When the rubidium potassium oxide RbKO (space group P4/nmm, No. 129) is calculated with HSE06, the calculated smallest direct gap is 2.808 eV. We ran PBEsol on the sodium chloride NaCl (+3% uniaxial deformation along [111], cell otherwise fixed) and found that its energy relative to the unstrained cell is 1.802 meV/atom and its uniaxial stress, positive in tension is 1.242 GPa. We ran PET-MAD-S 1.6 (machine-learned potential) on AlGa$_{2}$AsSb$_{2}$ (space group Imm2, No. 44) (-3% equibiaxial strain in (001), other strain components zero) and found that its energy relative to the unstrained cell is 20.32 meV/atom and its mean in-plane stress, positive in tension is -4.321 GPa. When PbSn2SSe2 (space group P3m1) is calculated with PBEsol, the energy of formation is -0.48 eV per atom.